{"compound": "hcp Ru(0001) / Os2Al3-type Os2Al3(110) junction", "system": "lower crystal first, 15:3 ratio of surface cells, max. strain 1.3%, 26° between close-packed directions of adjacent crystals", "method": "PBEsol+SOC + Landauer transport", "remark": "the same calculation in r2SCAN missed its lab check on sharp joins of pure metals; an idealized interface", "specific resistance [fΩ m²]": 2.11, "mean electron reflection probability (incident from the lower Ru) [%]": 82.0, "mean electron reflection probability (incident from the upper Os2Al3) [%]": 44.5, "Landauer conductance per area [×10¹⁵ S/m²]": 0.3001}
{"compound": "the reaction SiH2CH3* → SiHCH3* + H* on Co/Si-terminated CoSi(100)", "method": "RPBE//rev-vdW-DF2", "remark": "not checked against measurements", "reaction energy (each species adsorbed separately) [eV]": -0.06}
{"compound": "clean (100)-oriented TiN surface", "system": "reaction Mo(PhEt)2 → Mo(PhEt)* + PhEt* (Mo(PhEt)2 = bis(ethylbenzene)molybdenum) at a full inhibitor layer of trimethoxy(propyl)silane (bound by Si(nPr)(OMe)3 → SiC5H13O2* + CH3O*; 1.7 per nm²), less one molecule per cell,, A = 1.78 nm² per cell", "method": "optB88-vdW//r2SCAN+rVV10", "remark": "not checked against measurements; a spectator ligand has slipped on or left its metal; an unconfirmed saddle; its electronic state is in doubt", "transition-state energy (relative to the separated reactants) [eV]": 0.91, "activation barrier (from the adsorbed state) [eV]": 2.08, "shift of the transition-state energy by the inhibitor (inhibited less uninhibited surface, each at its best site) [eV]": 1.07}
{"compound": "Mo (110), bare", "system": "MoO2Br2 adsorbed on a full inhibitor layer of (dimethylamino)trimethylsilane (bound by SiMe3(NMe2) → SiC5H14N* + ½ H2; 2.0 per nm²), lateral cell area 1.54 nm², under 10 Pa of gas", "method": "transition-state theory on optB88-vdW//r2SCAN+rVV10", "remark": "not checked against measurements; the inhibitors move aside, over an unknown barrier; with estimated vibrations", "log10 of the equilibrium fractional coverage by the intact molecule, ignoring reactions (400 °C)": 0.0}
{"compound": "(21-32) twinning boundary in the WC-type phase of WC", "method": "r²SCAN", "remark": "not checked against measurements", "work of separation to the crystal's plain, relaxed faces [J/m²]": 5.05, "work of cleaving the perfect crystal on the boundary's planes [J/m²]": 8.73}
{"compound": "HBr/wz-ZnO(10-10) adsorption system (8.9 molecules nm⁻², initially bare surface)", "system": "reaction HBr(g) → HBr(surface, split or whole), surface area of 1.34 nm² per cell", "method": "RPBE//r2SCAN+rVV10", "remark": "not checked against measurements; a rebuilt layer, which a real surface needn't reach", "mean reaction energy (from zero up to this coverage) [eV]": -1.42, "mean reaction energy (from 6.0 per nm² up to this coverage) [eV]": -1.20}
{"compound": "the reaction cyclo[CH(SiCl3)CHCHCHCH]* → (Cp)* + SiCl3* on Si-terminated CoSi2(111)", "method": "optB88-vdW//rev-vdW-DF2", "remark": "the same calculation in rev-vdW-DF2 missed its lab check", "activation barrier from the adsorbed reactant [eV]": 1.32, "energy of the transition state relative to the gas-phase reactant [eV]": 0.47}
{"compound": "NiAl", "space_group": "Pm-3m", "system": "Si on Ni's site", "method": "r²SCAN", "Bader charge of Si [e]": -1.79, "magnetic moment of Si [μB]": 0.0, "relaxation volume [Å³]": 4.5, "shortest Si-Al distance [Å]": 2.57, "shortest Si-Ni distance [Å]": 2.81}
{"compound": "aqueous conversion of [Ru(C4H5NO4)(H2O)3]⁺ (octahedral, doublet, ligand bound by 1 amine N and 2 carboxyl O) to [Ru(C4H6NO4)(OH)(H2O)3]⁺ (octahedral, doublet, ligand bound by 1 amine N and 1 carboxyl O, protonated at carboxyl O)", "system": "balanced by liquid water; ligand, in any protonation state: L-aspartate", "method": "PBE0-D3(BJ)/SMD//B3LYP-D4 with no outer waters", "remark": "not checked against measurements", "standard Gibbs energy change at 25 °C [kJ/mol]": 27.4}
{"compound": "bare amorphous InGaZnO4", "system": "O atom (bonded to H and O; donating an H bond to O) of intact adsorbed H2O2, coverage 0.86 per nm²", "method": "HSE06 ΔSCF on r2SCAN+rVV10 geometries", "remark": "not checked against measurements; one small patch, and a learned potential made the glass; at best metastable, as a reacted form is lower; less sure, as electrons probably drifted into a level that the hole pulls down", "core-level O 1s binding-energy shift (relative to O bonded to H and O in gaseous H2O2) [eV]": -1.95}
{"compound": "gas-phase dissociative ionization e⁻ + Me-amd → CH3NC(CH3)NCH2⁺ + H + 2 e⁻", "system": "parent molecule: the neutral radical of the N,N'-dimethylacetamidinato ligand", "method": "r2SCAN-D4//ωB97X-D3(BJ)", "remark": "not checked against measurements", "thermochemical threshold energy at 0 K [eV]": 9.94}
{"compound": "Mo–O bond cleavage in MoO2(OH)-OMoO2OH (a cluster model of MoO3) by F⁻ in aqueous solution", "system": "pathway with the entering group first bound to the metal, at 1 M etchant with 3 more explicit waters", "method": "PBE0-D3(BJ)/SMD//B3LYP-D4", "remark": "this method missed its lab check; the vibrations don't confirm a saddle; the metal has fewer neighbors than in many solids, so may react far more easily than its film; the metal may hold too few waters; ωB97M-V's barriers on metals are below measured ones; forms with a further bridge, which can be much lower, were left out", "Gibbs energy barrier at 25 °C (largest rise from the reactants or any minimum reached first) [kJ/mol]": 27.4, "log10 of the Eyring rate per bond in s⁻¹ (25 °C, 1 mol/L of etchant)": 8.0}
{"compound": "gas-phase dissociative electron attachment e⁻ + GeMe(NH2) → Ge(NH2)⁻ + CH3", "method": "PBE0-D3(BJ)//ωB97X-D3(BJ)", "remark": "not checked against measurements", "thermochemical threshold energy at 0 K [eV]": 2.40}
{"compound": "CoBr⁺ formation from gas-phase CoBr2 (e⁻ + CoBr2 → CoBr⁺ + Br + 2e⁻)", "method": "PBE0-D3(BJ)//ωB97X-D3(BJ)", "remark": "not checked against measurements", "thermochemical threshold energy at 0 K [eV]": 12.10}
{"compound": "wurtzite Al0.75Sc0.25N containing 2.08 at.% gadolinium relative to total cations", "system": "zero stress, one Al35Sc12GdN48 special quasirandom structure (SQS), single-domain", "method": "GGA-PBEsol", "remark": "not checked against measurements", "elastic constant C11 [GPa]": 303, "elastic constant C12 [GPa]": 143, "elastic constant C13 [GPa]": 127, "elastic constant C33 [GPa]": 223, "elastic constant C44 [GPa]": 94}
{"compound": "single Sr atom on freestanding pristine monolayer TaS2 in the 1H phase", "method": "r2SCAN+rVV10 on rev-vdW-DF2 geometries", "remark": "not checked against measurements; noisy, as this method makes the sheet falsely magnetic", "barrier to pass through the sheet from where it lands [eV]": 6.80}
{"compound": "the reaction P2* → 2 P* on Si-terminated tetragonal WSi2(112)", "method": "harmonic transition-state theory on rev-vdW-DF2", "remark": "this method missed its lab check on barriers; the surface itself rearranges", "log10 of the forward rate constant in s⁻¹ (200 °C)": 9.2, "log10 of the forward rate constant in s⁻¹ (300 °C)": 9.8, "log10 of the forward rate constant in s⁻¹ (400 °C)": 10.3, "log10 of the backward rate constant in s⁻¹ (300 °C, per site at unit coverages)": 7.4}
{"compound": "bixbyite In2O3", "space_group": "Ia-3", "system": "Cr on In's site, charge +1, spin 1, on the In site with 6 O at a mean 2.19 Å, about C2 symmetry, nucleus: In with 6 O at 2.12 to 2.32 Å, 3.82 Å from the atom with the most spin, mean of 2 alike", "method": "PBEsol on HSE06 geometries", "remark": "the isotropic part lacks core polarization", "isotropic ¹¹⁵In hyperfine coupling a [MHz]": 16.2, "axial ¹¹⁵In hyperfine coupling b (A∥ = a + 2b) [MHz]": 0.76}
{"compound": "gas-phase O-loss channel [MnO2]⁺ → [MnO]⁺ + O", "method": "ωB97M-V//ωB97X-D3(BJ)", "remark": "not checked against measurements; unsure, as CCSD(T) disagrees; the double hybrid and the other functionals disagree; a ground state's spin is unsure; spin-contaminated", "dissociation energy at 0 K [eV]": 2.06}
{"compound": "gas-phase dissociative electron attachment e⁻ + AlMe(NH2)2 → AlMe(NH2) + NH2⁻", "method": "PBE0-D3(BJ)//ωB97X-D3(BJ)", "remark": "not checked against measurements", "thermochemical threshold energy at 0 K [eV]": 3.86}
{"compound": "orthorhombic-phase (100) Hf0.5Zr0.5O2 on top of a-SiO2", "system": "Hf atom (bonded to 7 O at 2.09 to 2.21 Å and 1 H at 2.46 Å; bonded to the added H; 4.0 Å into the orthorhombic Hf0.5Zr0.5O2 from the interface) at interstitial H (charge -1; 3.4 Å into the orthorhombic Hf0.5Zr0.5O2 from the interface) in a stack", "method": "HSE06 ΔSCF", "remark": "atoms' shifts narrowly missed their lab check; one small model of the interface; the alloy is an ordered stand-in; the frozen core made Hf's shifts 21% too large in test molecules", "core-level Hf 4f binding-energy shift (relative to the same atom without the defect) [eV]": -0.24}
{"compound": "methylated amorphous SiO2 (a model of SiOCH), with 2.8 Si-CH3 and 1.4 OH per nm²", "system": "tris(tert-butoxy)(hydroxy)silane adsorbed, 1.45 nm² cell, gas at 10 Pa", "method": "transition-state theory on HSE06-D3(BJ)//r2SCAN+rVV10", "remark": "not checked against measurements; one patch of a glass that a learned potential made; the slab may have a lower form", "log10 of the equilibrium fractional coverage by the intact molecule, ignoring reactions (250 °C)": -5.3}
{"compound": "monoclinic hafnium oxide", "space_group": "P2_1/c", "system": "C-on-O substitution (C_O), 3-fold Hf-coordinated O site, mean distance 2.08 Å, total magnetic moment 0 μB for q = +6 and 1 μB for q = +5", "method": "HISS", "remark": "it has rearranged away from the named sites; one charge is never the lowest (negative U); an unsure charge correction; the host also self-traps holes; such barriers missed their lab check, and real ones can be far lower", "classical capture barrier from the configuration-coordinate curves (hole capture at charge +5) [eV]": 0.10, "Marcus capture barrier (hole capture at charge +5) [eV]": 0.16}
{"compound": "a-Ta2O5 slab with 4.7 surface OH per nm²", "system": "HfCl4 adsorbed on a full inhibitor layer of ethanol (bound by EtOH + OH* → C2H5O* + H2O; 4.7 per nm²), less one molecule per cell,, lateral cell area 1.27 nm², under 10 Pa of gas", "method": "transition-state theory on HSE06-D3(BJ)//r2SCAN+rVV10", "remark": "not checked against measurements; one patch of a glass that a learned potential made; the slab has a lower form; with estimated vibrations", "log10 of the equilibrium fractional coverage by the intact molecule, ignoring reactions (250 °C)": -0.2}
{"compound": "the gas-phase reaction GaH2(CF3) → GaH2 + CF3", "method": "a collision-limit estimate on CCSD(T)//PBE0-D3(BJ)", "remark": "not checked against measurements", "log10 of an upper bound on the high-pressure rate constant in s⁻¹ (200 °C)": -16.8, "log10 of an upper bound on the high-pressure rate constant in s⁻¹ (300 °C)": -10.8, "log10 of an upper bound on the high-pressure rate constant in s⁻¹ (400 °C)": -6.7}
{"compound": "Si(111), with one H on each top Si atom", "system": "etch step (*Si)GeH2Cl + HF(g) + H2O(g) → *SiH + GeH2ClF(g) + H2O(g) (HF breaking the last Ge-Si back bond, with H2O as the proton's relay), 1.15 nm² cell", "method": "r2SCAN+rVV10", "remark": "this method missed its lab check on barriers", "activation barrier (from the adsorbed state) [eV]": 1.84, "transition-state energy (relative to the separated reactants) [eV]": 1.02, "reverse barrier (from the adsorbed products) [eV]": 1.60}
{"compound": "combined attack by HF(aq) and H3O⁺(aq) on the SiON model cluster Si(NHSiH3)(OSiH3)(OH)-OSiH3 with rupture of the Si–O bond", "system": "associative route in 1 M pre-associated etchant with 3 extra explicit solvent waters", "method": "r2SCAN-D4/SMD//B3LYP-D4", "remark": "this method missed its lab check", "Gibbs energy of the reactant complex relative to the separated reactants (25 °C) [kJ/mol]": 18.7, "Gibbs energy of the first transition state relative to the separated reactants (Si-F forms and H transfer, 25 °C) [kJ/mol]": 31.8, "Gibbs energy of the intermediate relative to the separated reactants (adduct, 25 °C) [kJ/mol]": -6.0, "Gibbs energy of the second transition state relative to the separated reactants (Si-O breaks and H transfer, 25 °C) [kJ/mol]": 41.3, "Gibbs energy of the product complex relative to the separated reactants (25 °C) [kJ/mol]": 16.3}
{"compound": "aqueous cleavage of the Si-O bond of Si-OH at a corner of the cube Si8O12, whose other corners bear H (a cluster model of SiO2) by HF with H3O⁺", "system": "associative route in 1 M pre-associated etchant with 3 extra explicit solvent waters", "method": "PBE0-D3(BJ)/SMD//B3LYP-D4", "remark": "this method missed its lab check; the change with temperature is unreliable", "log10 of the Eyring rate per bond in s⁻¹ (80 °C, 1 mol/L of preassociated etchant)": 0.1}
{"compound": "Zn impurity at the (10-11) symmetric tilt boundary with [1-210] tilt axis in hexagonal close-packed Ru", "system": "one impurity atom per 0.66 nm²", "method": "RPBE", "remark": "only its sign in r2SCAN was checked against measurements", "Rice-Wang change in the work of separation per solute atom (negative if embrittling) (solute at its most stable site on either fracture surface) [eV]": -0.96}
{"compound": "gas-phase dissociation CoCp(CO)(PH3) → Co(CO)(PH3) + Cp", "method": "PBE0-D3(BJ)//ωB97X-D3(BJ)", "remark": "not checked against measurements", "bond dissociation energy at 0 K [eV]": 3.25}
{"compound": "one Ta dopant at a first-layer Cu lattice site of the Cu(100) slab", "method": "BEEF-vdW on rescaled rev-vdW-DF2 geometries", "remark": "the same calculation in rev-vdW-DF2 missed its lab check on pure metals", "substitution energy (Ta taken from solid Ta, Cu returned to solid Cu) [eV]": 2.26, "segregation energy (from the like site 5.4 Å deep, negative if this site is favored) [eV]": 1.10}
{"compound": "GaAs:Bi (F-43m, [Bi] = 1.4×10²¹ cm⁻³, 6.25% of the As sublattice)", "system": "periodically doped with neutral impurities, r2SCAN cell parameters from before doping, excluding SOC", "method": "LAK on r2SCAN geometries", "remark": "not checked against measurements", "energy of the conduction valley at L relative to the band edge (undoped host) [eV]": 0.276, "change on doping in the energy of the conduction valley at L relative to the band edge [eV]": -0.010}